Simulation summary

r²SCAN run on tetragonal BaPb2AtF5 (space group P4/nmm, tetragonal) finished: average Bader charge of Ba = 1.75 e, average Bader charge of Pb = 1.45 e, average Bader charge of At = -0.61 e, average Bader charge of F = -0.81 e
r²SCAN run on orthorhombic AuGaS2 (space group Fdd2, orthorhombic) finished: average Bader charge of Au = 0.17 e, average Bader charge of Ga = 1.31 e, average Bader charge of S = -0.74 e
r²SCAN run on Cu2MgO4 (space group I41/a) finished: average Bader charge of Cu = 1.25 e, average Bader charge of Mg = 1.78 e, average Bader charge of O = -1.07 e
r²SCAN run on tetragonal Y2GeS (space group I4_1/amd, tetragonal) finished: average Bader charge of Y = 1.77 e, average Bader charge of Ge = -2.00 e, average Bader charge of S = -1.55 e
r²SCAN run on orthorhombic Sr2Ga3Ge (space group Fmmm, orthorhombic) finished: average Bader charge of Sr = 1.38 e, average Bader charge of Ga = -0.56 e, average Bader charge of Ge = -1.07 e
r²SCAN run on monoclinic Ca2PdZn (space group P2_1/m, monoclinic) finished: average Bader charge of Ca = 1.33 e, average Bader charge of Pd = -1.77 e, average Bader charge of Zn = -0.88 e
r²SCAN run on monoclinic Sr3La(CN2)2F5 (space group Cm, monoclinic) finished: average Bader charge of Sr = 1.68 e, average Bader charge of La = 2.28 e, average Bader charge of C = 1.69 e, average Bader charge of N = -1.63 e, average Bader charge of F = -0.84 e
r²SCAN run on tetragonal Y2Ir5P2 (space group P4/mmm, tetragonal) finished: average Bader charge of Y = 1.82 e, average Bader charge of Ir = -0.66 e, average Bader charge of P = -0.16 e
r2SCAN+rVV10 run on orthorhombic BaLaAuS3 (space group Pnma, orthorhombic) finished: average Bader charge of Ba = 1.46 e, average Bader charge of La = 1.92 e, average Bader charge of Au = -0.10 e, average Bader charge of S = -1.10 e
r²SCAN run on tetragonal Hf4ZrN4 (space group I4/m, tetragonal) finished: average Bader charge of Hf = 1.72 e, average Bader charge of Zr = 1.19 e, average Bader charge of N = -2.02 e
r2SCAN+rVV10 run on Ba2MgAu3Sb4 (space group P-4m2) finished: average Bader charge of Ba = 1.33 e, average Bader charge of Mg = 1.55 e, average Bader charge of Au = -0.79 e, average Bader charge of Sb = -0.46 e
r²SCAN run on tetragonal Ba2Pt4SnAs3 (space group P-4m2, tetragonal) finished: average Bader charge of Ba = 1.31 e, average Bader charge of Pt = -0.75 e, average Bader charge of Sn = 0.62 e, average Bader charge of As = -0.08 e
r²SCAN run on orthorhombic GdY2Pd3In3 (space group Amm2, orthorhombic) finished: average Bader charge of Gd = 1.52 e, average Bader charge of Y = 1.68 e, average Bader charge of Pd = -1.40 e, average Bader charge of In = -0.23 e
r²SCAN run on orthorhombic V6MnRu (space group Amm2, orthorhombic) finished: average Bader charge of V = 0.43 e, average Bader charge of Mn = -0.82 e, average Bader charge of Ru = -1.75 e
r2SCAN+U run on trigonal Mn4Ta2O9 (space group P-3c1, trigonal) finished: average Bader charge of Mn = 1.55 e, average Bader charge of Ta = 2.95 e, average Bader charge of O = -1.35 e
r2SCAN+rVV10 run on Rb2ZnBr4 (space group P21/c) finished: average Bader charge of Rb = 0.86 e, average Bader charge of Zn = 1.00 e, average Bader charge of Br = -0.68 e
r²SCAN run on orthorhombic ordered Cd0.2Zn0.8Se0.8S0.2 (space group Imm2, orthorhombic) finished: average Bader charge of Cd = 0.87 e, average Bader charge of Zn = 0.85 e, average Bader charge of Se = -0.83 e, average Bader charge of S = -0.95 e
r2SCAN+rVV10 run on monoclinic C3H4CdIN3S (space group P2_1/c, monoclinic) finished: average Bader charge of Cd = 1.03 e, average Bader charge of C = 0.74 e, average Bader charge of N = -1.00 e, average Bader charge of H = 0.10 e, average Bader charge of S = -0.16 e, average Bader charge of I = -0.51 e
r²SCAN run on tetragonal Zr5Ga2Sn (space group I4/mcm, tetragonal) finished: average Bader charge of Zr = 1.06 e, average Bader charge of Ga = -1.66 e, average Bader charge of Sn = -1.96 e
r²SCAN run on cubic HfPtCuGa (space group F-43m, cubic) finished: average Bader charge of Hf = 1.73 e, average Bader charge of Pt = -1.69 e, average Bader charge of Cu = -0.29 e, average Bader charge of Ga = 0.24 e
r²SCAN run on orthorhombic YNi2Al10 (space group Cmcm, orthorhombic) finished: average Bader charge of Y = 1.51 e, average Bader charge of Ni = -2.53 e, average Bader charge of Al = 0.35 e
r2SCAN+rVV10 run on tetragonal Ba2HfTe2S2 (space group I4/mmm, tetragonal) finished: average Bader charge of Ba = 1.46 e, average Bader charge of Hf = 2.11 e, average Bader charge of Te = -1.22 e, average Bader charge of S = -1.30 e
r²SCAN run on orthorhombic Au4Bi (space group Imma, orthorhombic) finished: average Bader charge of Au = -0.19 e, average Bader charge of Bi = 0.77 e
r²SCAN run on monoclinic SrGeV2O8 (space group C2/c, monoclinic) finished: average Bader charge of Sr = 1.70 e, average Bader charge of Ge = 2.62 e, average Bader charge of V = 2.28 e, average Bader charge of O = -1.11 e